Computed values

Crystal & Space group & Functional & Remark & Result & measured \\
\hline
Co$_4$ZrNbGe$_4$ & Cmmm & PET-OMat-S (machine-learned potential) & - & G$_{VRH}$ 66.81 GPa; Young's modulus (Voigt–Reuss–Hill average) 176.4 GPa; max. Γ phonon freq. (computed cell) 353.5 cm^-1; enthalpy of mixing ΔH$_{mix}$ from the I4/mmm end members Co$_2$ZrGe$_2$ and Co$_2$NbGe$_2$ -1.881 meV per atom; polycrystalline Poisson's ratio ν (Hill average) 0.320; v$_L$ (polycrystal) 5.553 km s⁻¹ & - \\
Sr3Lu4O9 & R3 & MACE-MPA-0 (machine-learned potential) & - & G$_{VRH}$ 56.64 GPa; Young's modulus (Voigt–Reuss–Hill average) 146.5 GPa; elastic stiffness c11 209.9 GPa; elastic stiffness c12 93.69 GPa; elastic stiffness c13 55.64 GPa; elastic stiffness c33 234.1 GPa & - \\
MgCo$_2$As$_2$ & Fmmm & DFT (r2SCAN) & doubtful & G$_{VRH}$ 34.34 GPa; Young's modulus (Voigt–Reuss–Hill average) 93.80 GPa; polycrystalline Poisson's ratio ν (Hill average) 0.366; v$_L$ (polycrystal) 5.008 km s⁻¹; transverse sound velocity v$_t$ of the polycrystalline aggregate 2.305 km s⁻¹; Debye temperature derived from elastic moduli 313.5 K & - \\
Ca$_4$In$_3$ & R$\bar{3}$ & PET-OMat-S (machine-learned potential) & - & G$_{VRH}$ 14.30 GPa; Young's modulus (Voigt–Reuss–Hill average) 37.23 GPa; elastic stiffness c11 58.03 GPa; elastic stiffness c12 21.46 GPa; elastic stiffness c13 14.90 GPa; elastic stiffness c33 63.53 GPa & - \\
Rb$_4$Ag$_2$PAs & Amm2 & MACE-MPA-0 (machine-learned potential) & - & G$_{VRH}$ 8.96 GPa; Young's modulus (Voigt–Reuss–Hill average) 23.32 GPa; max. Γ phonon freq. (computed cell) 276.0 cm^-1; polycrystalline Poisson's ratio ν (Hill average) 0.301; v$_L$ (polycrystal) 2.747 km s⁻¹; transverse sound velocity v$_t$ of the polycrystalline aggregate 1.465 km s⁻¹ & - \\
Ni$_3$Fe$_4$Cu & Cmmm & EAM (force field) & - & G$_{VRH}$ 49.27 GPa; Young's modulus (Voigt–Reuss–Hill average) 131.6 GPa; max. Γ phonon freq. (computed cell) 293.0 cm^-1; polycrystalline Poisson's ratio ν (Hill average) 0.336; v$_L$ (polycrystal) 4.882 km s⁻¹; transverse sound velocity v$_t$ of the polycrystalline aggregate 2.429 km s⁻¹ & - \\
NaAg$_3$ZrS$_4$ & P$\bar{4}$3m & MACE-MPA-0 (machine-learned potential) & - & G$_{VRH}$ 13.87 GPa; Young's modulus (Voigt–Reuss–Hill average) 36.34 GPa; elastic stiffness c11 56.81 GPa; elastic stiffness c12 19.48 GPa; elastic stiffness c44 11.35 GPa; max. Γ phonon freq. (computed cell) 345.9 cm^-1 & - \\
Ti$_3$Pt$_2$PdZn$_2$Al & Amm2 & MACE-MPA-0 (machine-learned potential) & - & G$_{VRH}$ 50.61 GPa; Young's modulus (Voigt–Reuss–Hill average) 135.9 GPa; polycrystalline Poisson's ratio ν (Hill average) 0.342; v$_L$ (polycrystal) 4.717 km s⁻¹; transverse sound velocity v$_t$ of the polycrystalline aggregate 2.309 km s⁻¹; Debye temperature derived from elastic moduli 309.6 K & - \\
InBiTe & Pnma & MACE-MPA-0+D3(BJ) (machine-learned potential) & doubtful: it relaxed to a cell whose proportions differ from the given one's by over 8% & G$_{VRH}$ 12.37 GPa; Young's modulus (Voigt–Reuss–Hill average) 31.55 GPa; polycrystalline Poisson's ratio ν (Hill average) 0.275 & - \\
NbTa$_2$NiAl$_8$ & Fmmm & SevenNet-0 (machine-learned potential) & - & G$_{VRH}$ 31.40 GPa; Young's modulus (Voigt–Reuss–Hill average) 87.48 GPa; max. Γ phonon freq. (computed cell) 375.0 cm^-1; polycrystalline Poisson's ratio ν (Hill average) 0.393; v$_L$ (polycrystal) 5.260 km s⁻¹; transverse sound velocity v$_t$ of the polycrystalline aggregate 2.207 km s⁻¹ & - \\
ordered CdSe$_{0.25}$S$_{0.75}$ & Amm2 & MACE-MPA-0 (machine-learned potential) & - & G$_{VRH}$ 12.21 GPa; Young's modulus (Voigt–Reuss–Hill average) 33.68 GPa; enthalpy of mixing ΔH$_{mix}$ from the P42/mnm end members CdSe and CdS 5.466 meV per atom; polycrystalline Poisson's ratio ν (Hill average) 0.379; v$_L$ (polycrystal) 3.724 km s⁻¹; transverse sound velocity v$_t$ of the polycrystalline aggregate 1.642 km s⁻¹ & - \\
Ba4InGa3Bi4 & P3m1 & PET-MAD-S 1.6 (machine-learned potential) & - & G$_{VRH}$ 16.40 GPa; Young's modulus (Voigt–Reuss–Hill average) 42.46 GPa; elastic stiffness c11 60.12 GPa; elastic stiffness c12 20.12 GPa; elastic stiffness c13 27.29 GPa; elastic stiffness c33 42.55 GPa & - \\
LaY$_5$AsP$_5$ & P1 & PET-MAD-S 1.6 (machine-learned potential) & - & G$_{VRH}$ 56.28 GPa; Young's modulus (Voigt–Reuss–Hill average) 136.5 GPa; max. Γ phonon freq. (computed cell) 290.0 cm^-1; enthalpy of mixing ΔH$_{mix}$ from the C2/m end members LaY$_5$As$_6$ and LaY$_5$P$_6$ -0.363 meV per atom; polycrystalline Poisson's ratio ν (Hill average) 0.212; v$_L$ (polycrystal) 5.738 km s⁻¹ & - \\
Ba2Sr2P2O & I4/mmm & DFT (PBEsol) & - & G$_{VRH}$ 30.64 GPa; Young's modulus (Voigt–Reuss–Hill average) 76.62 GPa; elastic stiffness c11 110.0 GPa; elastic stiffness c12 24.04 GPa; elastic stiffness c13 24.39 GPa; elastic stiffness c33 95.27 GPa & - \\
Cd$_3$PbTa$_4$O$_{14}$ & R$\bar{3}$m & MACE-MPA-0+D3(BJ) (machine-learned potential) & - & G$_{VRH}$ 85.25 GPa; Young's modulus (Voigt–Reuss–Hill average) 218.2 GPa; max. Γ phonon freq. (computed cell) 896.3 cm^-1; enthalpy of mixing ΔH$_{mix}$ from the Fd$\bar{3}$m end members Pb$_2$Ta$_2$O$_7$ and Cd$_2$Ta$_2$O$_7$ -12.59 meV per atom; polycrystalline Poisson's ratio ν (Hill average) 0.280; v$_L$ (polycrystal) 5.742 km s⁻¹ & - \\
Sc$_2$AlInN$_4$ & Pm & DFT (r2SCAN) & - & G$_{VRH}$ 54.87 GPa; Young's modulus (Voigt–Reuss–Hill average) 147.2 GPa; max. Γ phonon freq. (computed cell) 672.5 cm^-1; enthalpy of mixing ΔH$_{mix}$ from the Pmc21 end members ScInN$_2$ and ScAlN$_2$ 39.61 meV per atom; polycrystalline Poisson's ratio ν (Hill average) 0.342; v$_L$ (polycrystal) 7.217 km s⁻¹ & - \\
Ta$_3$W$_4$N$_7$ & P$\bar{6}$m2 & PET-MAD-S 1.6 (machine-learned potential) & - & G$_{VRH}$ 136.5 GPa; Young's modulus (Voigt–Reuss–Hill average) 354.9 GPa; elastic stiffness c11 492.3 GPa; elastic stiffness c12 188.1 GPa; elastic stiffness c13 183.2 GPa; elastic stiffness c33 578.0 GPa & - \\
Ca$_6$NiAs$_2$ & P$\bar{6}$2m & PET-OMat-S (machine-learned potential) & - & G$_{VRH}$ 19.69 GPa; Young's modulus (Voigt–Reuss–Hill average) 50.30 GPa; elastic stiffness c11 64.41 GPa; elastic stiffness c12 29.86 GPa; elastic stiffness c13 22.45 GPa; elastic stiffness c33 60.98 GPa & - \\
ZrPt$_4$Hg$_3$Au & Fmm2 & MACE-MPA-0 (machine-learned potential) & doubtful: it relaxed to a cell whose proportions differ from the given one's by over 8% & G$_{VRH}$ 23.97 GPa; Young's modulus (Voigt–Reuss–Hill average) 68.19 GPa; max. Γ phonon freq. (computed cell) 166.4 cm^-1; enthalpy of mixing ΔH$_{mix}$ from the I4/mmm end members ZrPt$_4$Au$_4$ and ZrPt$_4$Hg$_4$ -8.766 meV per atom; polycrystalline Poisson's ratio ν (Hill average) 0.422; v$_L$ (polycrystal) 3.229 km s⁻¹ & - \\
HfRhAs & Pnma & PET-OMAD-S (machine-learned potential) & - & G$_{VRH}$ 75.96 GPa; Young's modulus (Voigt–Reuss–Hill average) 200.5 GPa; polycrystalline Poisson's ratio ν (Hill average) 0.320; v$_L$ (polycrystal) 4.810 km s⁻¹; transverse sound velocity v$_t$ of the polycrystalline aggregate 2.476 km s⁻¹; Debye temperature derived from elastic moduli 328.2 K & - \\
Co$_2$Ge$_3$O$_8$ & C2/m & rigid-ion Morse (force field) & - & G$_{VRH}$ 55.89 GPa; Young's modulus (Voigt–Reuss–Hill average) 149.7 GPa; polycrystalline Poisson's ratio ν (Hill average) 0.339; v$_L$ (polycrystal) 6.400 km s⁻¹; transverse sound velocity v$_t$ of the polycrystalline aggregate 3.158 km s⁻¹; Debye temperature derived from elastic moduli 481.0 K & - \\
Li$_3$TeF & Pm$\bar{3}$m & DFT-LDA & - & G$_{VRH}$ 35.42 GPa; Young's modulus (Voigt–Reuss–Hill average) 85.42 GPa; elastic stiffness c11 91.97 GPa; elastic stiffness c12 26.62 GPa; elastic stiffness c44 37.37 GPa; polycrystalline Poisson's ratio ν (Hill average) 0.206 & - \\
ScPb$_2$BiO$_6$ & P2$_1$/c & MACE-MPA-0 (machine-learned potential) & - & G$_{VRH}$ 54.40 GPa; Young's modulus (Voigt–Reuss–Hill average) 141.8 GPa; polycrystalline Poisson's ratio ν (Hill average) 0.303; v$_L$ (polycrystal) 4.711 km s⁻¹; transverse sound velocity v$_t$ of the polycrystalline aggregate 2.503 km s⁻¹; Debye temperature derived from elastic moduli 340.6 K & - \\
zinc-blende cadmium sulfide & F$\bar{4}$3m & PBEsol+D3(BJ) & - & G$_{VRH}$ 16.39 GPa; Young's modulus (Voigt–Reuss–Hill average) 45.47 GPa; elastic stiffness c11 79.75 GPa; elastic stiffness c12 61.05 GPa; elastic stiffness c44 23.86 GPa; polycrystalline Poisson's ratio ν (Hill average) 0.387 & CdS (P63mc): Young's modulus = 45 GPa, Poisson's ratio = 0.38; CdS (hexagonal, P63mc): shear modulus = 15 GPa (polycrystal, 293 K) \\